acid-promoted hydrolysis of the Hf–N linkage in Hf(OH)3-NH2, a molecular model of surface-oxidised hafnium nitride, by H3O⁺ in the aqueous phase, 3 extra explicit H2O, [etchant] = 1 M, hydrolysis pathway; r²SCAN-D4/SMD//B3LYP-D4 (remark: this method missed its lab check; includes the metal's uptake of water; the metal may hold too few waters); Gibbs energy of the reactant complex relative to the separated reactants (25 °C): -135.2 kJ/mol; Gibbs energy of the transition state relative to the separated reactants (Hf-N breaks, 25 °C): -89.1 kJ/mol; Gibbs energy of the product complex relative to the separated reactants (25 °C): -132.7 kJ/mol
Ga-As bond breaking by acid hydrolysis (H3O⁺, aqueous) in the Ga(OH)2(H2O)-AsH2 cluster model of GaAs, 4 extra explicit H2O, [etchant] = 1 M, hydrolysis pathway; ωB97M-V/C-PCM//B3LYP-D4 (remark: this method missed its lab check; includes the metal's uptake of water; the metal may hold too few waters); Gibbs energy of the reactant complex relative to the separated reactants (25 °C): -38.6 kJ/mol; Gibbs energy of the first transition state relative to the separated reactants (3 H transfers, 25 °C): 54.1 kJ/mol; Gibbs energy of the intermediate relative to the separated reactants (with the bond whole and no new group other than water on the metal, 25 °C): 12.4 kJ/mol; Gibbs energy of the product complex relative to the separated reactants (25 °C): 13.4 kJ/mol
the aqueous cleavage of the Si-O bond of Si(OH)3-OSiH3 (a cluster model of SiO2) by acid hydrolysis with H3O⁺, 1 further explicit water, etchant at 1 mol/L, associative path; DLPNO-CCSD(T)/CBS//B3LYP-D4 plus ωB97M-V/SMD solvation (remark: this method missed its lab check; with so few waters the separated reactants lie too high, so the etchant seems too reactive); Gibbs energy of the reactant complex relative to the separated reactants (25 °C): 22.9 kJ/mol; Gibbs energy of the intermediate relative to the separated reactants (adduct, 25 °C): 77.0 kJ/mol; Gibbs energy of the product complex relative to the separated reactants (25 °C): 48.1 kJ/mol
F⁻-assisted Ge–Si hydrolysis step in the aqueous etching of SiGe (modeled by the GeH2(SiH3)-SiH3 cluster), explicit solvation by 3 extra waters, 1 molar etchant, direct channel, not via an adduct; r²SCAN-D4/SMD//B3LYP-D4 (remark: this method missed its lab check); Gibbs energy of the reactant complex relative to the separated reactants (25 °C): 21.6 kJ/mol; Gibbs energy of the intermediate relative to the separated reactants (with the bond broken and a new group on the center, 25 °C): 162.3 kJ/mol; Gibbs energy of the product complex relative to the separated reactants (25 °C): 39.0 kJ/mol
Ge-H bond cleavage in GeH(SiH3)(OH)-H (SiGe cluster model) by aqueous HF2⁻, extra explicit waters: 3, etchant: 1 M, mechanism: associative; PBE0-D3(BJ)/SMD//B3LYP-D4 (remark: this method missed its lab check); Gibbs energy of the reactant complex relative to the separated reactants (25 °C): 20.0 kJ/mol; Gibbs energy of the first transition state relative to the separated reactants (Ge-F forms and 2 H transfers, 25 °C): 48.6 kJ/mol; Gibbs energy of the intermediate relative to the separated reactants (adduct, 25 °C): 36.7 kJ/mol; Gibbs energy of the second transition state relative to the separated reactants (Ge-H breaks and H transfer, 25 °C): 113.9 kJ/mol; Gibbs energy of the product complex relative to the separated reactants (25 °C): 7.3 kJ/mol
the aqueous oxidation of the Al-Sb bond of Al(OH)2(H2O)-SbH2 (a cluster model of AlSb) by H2O2, 3 further explicit waters, etchant at 1 mol/L, multistep oxidation; ωB97M-V/SMD//B3LYP-D4 (remark: this method missed its lab check; includes the metal's uptake of water; the metal may hold too few waters); Gibbs energy of the reactant complex relative to the separated reactants (25 °C): -1.3 kJ/mol; Gibbs energy of the first transition state relative to the separated reactants (Al-O forms, 25 °C): 13.4 kJ/mol; Gibbs energy of the first intermediate relative to the separated reactants (with the bond whole and a new group other than water on the metal, 25 °C): 11.1 kJ/mol; Gibbs energy of the second transition state relative to the separated reactants (3 H transfers, 25 °C): 34.1 kJ/mol; Gibbs energy of the second intermediate relative to the separated reactants (with the bond whole and a new group other than water on the metal, 25 °C): 0.6 kJ/mol; Gibbs energy of the third transition state relative to the separated reactants (Sb-O forms, Al-Sb breaks, O-O breaks and H transfer, 25 °C): 46.3 kJ/mol
bond-cleaving attack of water, assisted by H3PO4, on the Si–O bond of the SiON cluster model Si(NHSiH3)(OSiH3)(OH)-OSiH3 in the aqueous phase, extra explicit waters: 3, etchant: 1 M, mechanism: associative; LC-ωPBE-D3(BJ)/SMD//B3LYP-D4 (remark: this method missed its lab check); Gibbs energy of the reactant complex relative to the separated reactants (25 °C): 31.8 kJ/mol; Gibbs energy of the first transition state relative to the separated reactants (Si-O forms, 25 °C): 60.8 kJ/mol; Gibbs energy of the first intermediate relative to the separated reactants (adduct, 25 °C): 45.3 kJ/mol; Gibbs energy of the second transition state relative to the separated reactants (2 H transfers, 25 °C): 45.4 kJ/mol; Gibbs energy of the second intermediate relative to the separated reactants (adduct, 25 °C): 31.2 kJ/mol; Gibbs energy of the third transition state relative to the separated reactants (2 H transfers, 25 °C): 71.2 kJ/mol
Si-Ge bond oxidation by H2O2 + HCl in water (SiGe, cluster model SiH2(GeH3)-GeH3), one-step oxidation mechanism, with 3 additional explicit waters, etchant as a preformed complex at 1 M; PBE0-D3(BJ)/SMD//B3LYP-D4 (remark: this method missed its lab check); Gibbs energy of the reactant complex relative to the separated reactants (25 °C): 29.1 kJ/mol; Gibbs energy of the transition state relative to the separated reactants (Si-O forms, Ge-O forms, Si-Ge breaks, O-O breaks and H transfer, 25 °C): 121.9 kJ/mol; Gibbs energy of the product complex relative to the separated reactants (25 °C): -380.2 kJ/mol
oxidative attack of aqueous HO2⁻ on the Ge–Si bond of the Ge(SiH3)(OH)2–SiH3 cluster model of SiGe, explicit solvation by 3 extra waters, 1 molar etchant, oxidation in more than one elementary step; ωB97M-V/SMD//B3LYP-D4 (remark: this method missed its lab check); Gibbs energy of the reactant complex relative to the separated reactants (25 °C): 20.9 kJ/mol; Gibbs energy of the first intermediate relative to the separated reactants (adduct, 25 °C): 6.0 kJ/mol; Gibbs energy of the second transition state relative to the separated reactants (Si-O forms and Ge-O breaks, 25 °C): 21.5 kJ/mol; Gibbs energy of the second intermediate relative to the separated reactants (with the bond whole, 25 °C): 4.3 kJ/mol; Gibbs energy of the third transition state relative to the separated reactants (Ge-Si breaks, 25 °C): 12.0 kJ/mol; Gibbs energy of the third intermediate relative to the separated reactants (with the bond broken and nothing in its place, 25 °C): -16.3 kJ/mol
wet-etch step in which aqueous HF2⁻ and NH4⁺ together break the Hf-O bond of the HfO2 model Hf(OH)3-OHf(OH)3, microsolvated by 3 additional H2O, c(preassociated etchant) = 1 mol/L, entering ligand first adds to the metal center; r²SCAN-D4/SMD//B3LYP-D4 (remark: this method missed its lab check; includes the metal's uptake of water; the metal may hold too few waters; forms with a further bridge, which can be much lower, were left out); Gibbs energy of the reactant complex relative to the separated reactants (25 °C): -82.7 kJ/mol; Gibbs energy of the first transition state relative to the separated reactants (Hf-F forms, 25 °C): -66.9 kJ/mol; Gibbs energy of the intermediate relative to the separated reactants (with the bond whole and a new group other than water on the metal, 25 °C): -160.4 kJ/mol; Gibbs energy of the second transition state relative to the separated reactants (Hf-O breaks, 25 °C): -93.4 kJ/mol; Gibbs energy of the product complex relative to the separated reactants (25 °C): -122.4 kJ/mol
aqueous-phase scission of the germanium–oxygen bond in GeCl(OH)2-OGeH3 (a molecular model for GeO2) by the F⁻ ion, extra explicit waters: 3, etchant: 1 M, mechanism: associative; LC-ωPBE-D3(BJ)/SMD//B3LYP-D4 (remark: this method missed its lab check); Gibbs energy of the reactant complex relative to the separated reactants (25 °C): 22.3 kJ/mol; Gibbs energy of the first transition state relative to the separated reactants (Ge-F forms, 25 °C): 31.2 kJ/mol; Gibbs energy of the first intermediate relative to the separated reactants (adduct, 25 °C): 2.3 kJ/mol; Gibbs energy of the second transition state relative to the separated reactants (Ge-O forms, 25 °C): 43.2 kJ/mol; Gibbs energy of the second intermediate relative to the separated reactants (adduct, 25 °C): 33.1 kJ/mol; Gibbs energy of the third transition state relative to the separated reactants (2 H transfers, 25 °C): 64.1 kJ/mol
Si(GeH3)(OH)2-GeH3 + H2O2 reaction in water (Si–Ge bond oxidation, cluster model of SiGe), explicit solvation by 3 extra waters, 1 molar etchant, oxidation in more than one elementary step; ωB97M-V/C-PCM//B3LYP-D4 (remark: this method missed its lab check); Gibbs energy of the reactant complex relative to the separated reactants (25 °C): 18.2 kJ/mol; Gibbs energy of the first transition state relative to the separated reactants (Si-O forms and H transfer, 25 °C): 67.5 kJ/mol; Gibbs energy of the intermediate relative to the separated reactants (adduct, 25 °C): 73.0 kJ/mol; Gibbs energy of the second transition state relative to the separated reactants (Ge-O forms, Si-Ge breaks, O-O breaks and 2 H transfers, 25 °C): 99.9 kJ/mol; Gibbs energy of the product complex relative to the separated reactants (25 °C): -453.1 kJ/mol
wet-etch step in which aqueous HF2⁻ and NH4⁺ together break the Ge-O bond of the GeO2 model Ge(OH)3-OGe(OH)3, 3 additional explicit water molecules, 1 M preassociated etchant, associative pathway; LC-ωPBE-D3(BJ)/SMD//B3LYP-D4 (remark: this method missed its lab check); Gibbs energy of the reactant complex relative to the separated reactants (25 °C): 13.9 kJ/mol; Gibbs energy of the first transition state relative to the separated reactants (Ge-F forms, 25 °C): 27.1 kJ/mol; Gibbs energy of the first intermediate relative to the separated reactants (adduct, 25 °C): 10.9 kJ/mol; Gibbs energy of the second intermediate relative to the separated reactants (adduct, 25 °C): 13.1 kJ/mol; Gibbs energy of the third transition state relative to the separated reactants (Ge-O breaks, 25 °C): 22.2 kJ/mol; Gibbs energy of the product complex relative to the separated reactants (25 °C): 18.5 kJ/mol
the aqueous oxidation of the Si-Si bond of Si(SiH3)(PH2)(OH)-SiH3 (a cluster model of silicon with phosphorus) by H2O2, 3 further explicit waters, etchant at 1 mol/L, multistep oxidation; r²SCAN-D4/SMD//B3LYP-D4 (remark: this method missed its lab check); Gibbs energy of the reactant complex relative to the separated reactants (25 °C): 19.8 kJ/mol; Gibbs energy of the first transition state relative to the separated reactants (Si-O forms and 2 H transfers, 25 °C): 96.9 kJ/mol; Gibbs energy of the intermediate relative to the separated reactants (adduct, 25 °C): 61.0 kJ/mol; Gibbs energy of the second transition state relative to the separated reactants (Si-O forms, Si-Si breaks, O-O breaks and 2 H transfers, 25 °C): 59.5 kJ/mol; Gibbs energy of the product complex relative to the separated reactants (25 °C): -502.0 kJ/mol
wet-etch step in which aqueous HF2⁻ and NH4⁺ together break the Si-O bond of the SiO2 model Si(OH)3-OSiH3, 3 additional explicit water molecules, 1 M preassociated etchant, associative pathway; ωB97M-V/SMD//B3LYP-D4 (remark: this method missed its lab check); Gibbs energy of the reactant complex relative to the separated reactants (25 °C): 10.3 kJ/mol; Gibbs energy of the first transition state relative to the separated reactants (Si-F forms, 25 °C): 49.9 kJ/mol; Gibbs energy of the first intermediate relative to the separated reactants (adduct, 25 °C): 34.5 kJ/mol; Gibbs energy of the second intermediate relative to the separated reactants (adduct, 25 °C): 35.3 kJ/mol; Gibbs energy of the third transition state relative to the separated reactants (Si-O breaks, 25 °C): 40.4 kJ/mol; Gibbs energy of the product complex relative to the separated reactants (25 °C): 14.0 kJ/mol
aqueous SiH(OH)-Si + H2O reaction (Si–Si cleavage, (100)-like edge of the H-capped Si10 cage), microsolvated by 3 additional waters, in pure water, direct adduct-free channel; PBE0-D3(BJ)/SMD//B3LYP-D4 (remark: this method missed its lab check); Gibbs energy of the reactant complex relative to the separated reactants (25 °C): 5.8 kJ/mol; Gibbs energy of the first transition state relative to the separated reactants (Si-O forms, Si-Si breaks and 2 H transfers, 25 °C): 74.3 kJ/mol; Gibbs energy of the intermediate relative to the separated reactants (with the bond broken and a new group on the center, 25 °C): 68.8 kJ/mol; Gibbs energy of the second transition state relative to the separated reactants (2 H transfers, 25 °C): 71.8 kJ/mol; Gibbs energy of the product complex relative to the separated reactants (25 °C): -47.5 kJ/mol